{"formula": "(101)-oriented alpha-cristobalite SiO2 with 4.9 Q3 Si-OH surface sites per nm²", "case": "band of the torsion of OH bonded to Si (one mode per cell) at the reacting site before the step O-HfCl3* + MeOH → O-HfCl2(OMe)* + HCl (earlier: HfCl4 binds at O-H and loses Cl as HCl), 1.6 nm² cell", "xc": "rev-vdW-DF2", "remark": "not checked against measurements", "IR intensity per cell with the field normal to the surface [km/mol]": 3.0}
{"formula": "pristine (0001) facet of alpha-Al2O3", "case": "band of the antisymmetric deformation of CH3 bonded to Si (the higher in wavenumber of 2 such; one mode per cell) at the reacting site after the step SiMe3Cl → SiMe3* + Cl*, 1.4 nm² cell", "xc": "DFT (PBEsol)", "remark": "not checked against measurements; other bonds also changed, which the equation doesn't show; the product may have lower forms; rough, from few k-points", "integrated IR absorption intensity per cell, summed over both in-plane polarisations [km/mol]": 2.7}